DFT results

compound; case; functional; remark; segregation energy from its most stable site in bulk Cu (negative if bound) (most stable site) [eV]
Ni at the Σ5 [001] symmetric tilt grain boundary with (310) boundary plane in fcc Cu; 1.24 solute atoms per nm²; DFT-PBEsol; "the same calculation in r2SCAN missed its lab check; the solute's site lies off the boundary plane"; 0.00